LaZrPd2Sb2 (P-3m1) by PET-OMat-S (machine-learned potential) -> volume 22.6 A^3/atom
Hf2ZrSiC4 (P3m1), (11-20) face, 3.5 Å film by r2SCAN meta-GGA -> ionization potential (IP) 3.67 eV
intermetallic Ti3Pd2 (P4/mmm), (110) face, 6.0 Å film by r2SCAN+rVV10 -> magnetic moment per atom 0.52 μB per atom
intermetallic MgPt4Pd4 (I4/mmm) by EAM (force field) -> bulk elastic modulus 190 GPa
intermetallic Mg6ZnGa (C2/m), neutral interstitial boron (B_i), 32-atom cell, from the pure elements by HSE06 hybrid DFT (remark: doubtful: it includes the strain energy of another functional's geometry) -> ΔEf 1.05 eV
Sc2WBiO8 (Cmmm), (010) surface, 6.9 Å film by DFT (PBEsol) -> DOS near EF (about ±0.2 eV) 0.134 states/eV per atom
C11b Cr2Al (I4/mmm), vanadium at the aluminum position, 1 in 9 by DFT (PBEsol) -> DOS near EF (about ±0.4 eV) 0.775 states/eV per atom
NiAgCu3 (R3m) by EAM (force field) -> bulk elastic modulus 118 GPa
Mg2Ga2S5 (P-3m1), sheet, 1 layer by HISS -> conduction-band effective mass 0.21 m_e
intermetallic TiMo7 (R-3m), neutral molybdenum antisite on the titanium site (MoTi), 32-atom cell, Ti-rich by DFT-LDA (remark: doubtful: it includes the strain energy of another functional's geometry) -> ΔEf 0.70 eV
manganese iron indium nitride (Mn2FeInN) (P4/mmm), neutral indium vacancy (VIn), 30-atom cell, from the pure elements by HSE06 hybrid DFT (remark: doubtful: it includes the strain energy of another functional's geometry) -> ΔEf 0.55 eV
cesium nickel telluride (Cs2Ni3Te4) (Fmmm), (110) face, 8.5 Å film by r2SCAN meta-GGA -> surface formation energy 0.59 J/m^2
ordered Ga0.4Al0.6N (C2/m), (010) face, 8.2 Å film by DFT (PBEsol) -> E_vac − E_CBM 2.88 eV
intermetallic KTl, thin (11-20)-oriented layer, about 11 Å thick, with Hg for the outermost Tl by HSE06 hybrid DFT -> calculated VBM–CBM gap 0.00 eV
Ta4WMo, (110) film, about 9 Å thick, with Ti for the outermost W by HSE06 hybrid DFT -> calculated VBM–CBM gap 0.00 eV
ordered Ta0.125Nb0.875N (P-6m2) by HSE12s -> DOS near EF (about ±0.4 eV) 0.142 states/eV per atom, mixing enthalpy with respect to P63/mmc NbN and P63/mmc TaN -2.505 meV per atom
intermetallic TiFeCoGa (F-43m) by HISS -> calculated VBM–CBM gap 1.50 eV
Hf2Pt3Pd, (110) film, about 7 Å thick, with Au for the outermost Pd by DFT (PBEsol) -> calculated VBM–CBM gap 0.00 eV
MnB (Cmcm), (100) surface, 5.8 Å film by DFT (PBEsol) -> calculated VBM–CBM gap 0.00 eV; vs measured: bulk MnB (Pnma): band gap 0 eV (a metal, no gap)
zirconium titanium chromium nitride (Zr2Ti2CrN5) (R3m) by r2SCAN meta-GGA -> unit-cell edge length a 3.098 angstrom, unit-cell parameter c 37.53 angstrom
Mo2WZrS6Te2 (Cm) by rVV10 -> DOS near EF (about ±0.4 eV) 0.477 states/eV per atom, mixing enthalpy with respect to Imm2 W3ZrS6Te2 and Imm2 Mo3ZrS6Te2 4.889 meV per atom
intermetallic Cu5Sn (F-43m), cadmium at the tin position (CdSn), 1 in 4 by HSE06 hybrid DFT -> substitution energy E_sub 0.12 eV
cubic double perovskite Sr2AlNbO6, selenium at the aluminum position (SeAl), 1 in 4 by r2SCAN-L (remark: doubtful) -> total spin moment per cell 0.333 μB, maximum atom-resolved spin moment 0.119 μB
beryllium zinc mercury telluride (BeZnHg3Te5) (P1) by SevenNet-l3i5 (machine-learned potential) -> bulk elastic modulus 40 GPa